Calculated properties

HgSb2F8 [C2/m] / DFT (LDA) / hole mass (harmonic mean over directions): 1.762 m_e